Calculated properties

We ran rev-vdW-DF2 with HSE06 band edges on interstitial C in Al2SbAs (P-4m2) (an ordered alloy, with the pure elements as reservoirs) (remark: a lower state may be missing; not checked against measurements) and found that its formation energy with the Fermi level at midgap is 3.56 eV and its favored charge state for the Fermi level at the gap center is 0.00 e.

We ran HSE06 on a Ni interstitial in tetragonal ordered In0.5Al0.5P (P-4m2) (chemical potentials referenced to the elemental phases) (remark: a lower state may be missing; a hybrid suits this metal reservoir poorly; not checked against measurements) and found that its formation energy with the Fermi level at midgap is 0.87 eV, its favored charge state for the Fermi level at the gap center is 0.00 e, its defect formation energy at the valence band maximum (q = +1) is -0.18 eV and its defect formation energy at the valence band maximum (q = 0) is 0.87 eV.

We ran r2SCAN with HSE06 band edges on Sc on the Zn site in cubic ordered Mg0.125Zn0.875Se (F-43m) (ordered alloy, 4b site with 4 Se nearest neighbors at an average distance of 2.47 Å, chemical potentials set to those of the pure elements) (remark: not checked against measurements) and found that its formation energy with the Fermi level at midgap is -1.84 eV and its favored charge state for the Fermi level at the gap center is 1 e.

We ran rev-vdW-DF2 with HSE06 band edges on O on the Te site in zinc-blende cadmium telluride (chemical potentials referenced to the elemental phases) (remark: not checked against measurements) and found that its formation energy with the Fermi level at midgap is -0.66 eV and its favored charge state for the Fermi level at the gap center is 0.00 e.

When Ca on the La site in hexagonal lanthanum(III) oxide (chemical potentials referenced to the elemental phases) is calculated with r2SCAN with HSE06 band edges (remark: not checked against measurements), the formation energy with the Fermi level at midgap is 2.00 eV and the favored charge state for the Fermi level at the gap center is -1 e.

When Pd on Y's site in rhombohedral YOF (R-3m) (with the pure elements as reservoirs) is calculated with rev-vdW-DF2 with HSE06 band edges (remark: not checked against measurements), the formation energy with the Fermi level at midgap is 9.30 eV and the favored charge state for the Fermi level at the gap center is -1 e.

When Ti on Al's site in InAl3As4 (P-43m) (an ordered alloy, with the pure elements as reservoirs) is calculated with rev-vdW-DF2 with HSE06 band edges (remark: not checked against measurements), the formation energy with the Fermi level at midgap is 1.00 eV and the favored charge state for the Fermi level at the gap center is 0.00 e.

We ran rev-vdW-DF2 with HSE06 band edges on Cl on the As site in cubic ordered Ga0.875Al0.125As (F-43m) (site 16e of an ordered alloy, 4 Ga neighbours, ⟨d⟩ = 2.46 Å, all Δμ = 0 (elemental references)) (remark: not checked against measurements) and found that its formation energy with the Fermi level at midgap is 0.66 eV and its favored charge state for the Fermi level at the gap center is 2 e.